PBEsol gives V<sub>5</sub>Cr (P4/mmm) (constrained to the Ta<sub>5</sub>Cr lattice) (remark: doubtful) a lowest optical phonon at the zone centre (negative if imaginary) of 38.14 cm⁻¹. LDA gives Y<sub>4</sub>AgZn (P4/mmm) a volume of 24.5 Å³/atom.